Simulation summary

perturbation theory (r²SCAN) gives 6H-SiC in P6₃mc an ε_inf specified in the AMSET settings of 6.6.
r2SCAN meta-GGA gives the L21 AlMnCo₂(110) surface a surface formation energy of 2.36 J/m2.
In experiments on Fe2O3 (γ), the saturation moment per atom is 0.46 μB. r²SCAN+U gives Fe2O3 in Imm2 a magnetization M of 0.00 Bohr magnetons per atom.
r2SCAN meta-GGA gives BiTi₃ in Pm3̄n an enthalpy of formation of -0.18 eV/atom.
HSE06 hybrid DFT predicts that Ag₃B₅O₉ in C2 has a computed direct gap E_g^dir of 3.82 eV, a mass density of 4.53 g/cc and an energy above the convex hull of competing phases of 19 meV/atom.
r2SCAN meta-GGA gives TaOBr₃ in P4₂/m a r2SCAN electronic dielectric constant of 3.52.
r2SCAN meta-GGA gives the Cu₃Ni₅Mn₂Gd₂(111) surface in Cmcm a surface formation energy of 1.84 J/m2.
r2SCAN meta-GGA gives GeAs in R3m an enthalpy of formation of -0.04 eV/atom.